tetragonal CoIrRu2 (I4/mmm, No. 139), (100)-oriented surface, slab thickness = 7.4 Å | SevenNet-l3i5 (machine-learned potential) | γ_surf 2.85 J/m2
HfTiN2 (P4/mmm), (110) surface, 6.6 Å film | DFT (PBE) | γ_surf 1.30 J/m2
tetragonal CrS2 (I-42d, No. 122), (110)-oriented surface, slab thickness = 7.2 Å | PET-OMat-S (machine-learned potential) (remark: doubtful: the cells may differ in a second way, such as a distortion that only some of them made, so their differences needn't come from the stated change) | γ_surf 0.00 J/m2
rhombohedral ordered AlP0.6Sb0.4 (R3m, No. 160), (11-20)-oriented surface, slab thickness = 8.2 Å | DFT (PBE) | γ_surf 0.56 J/m2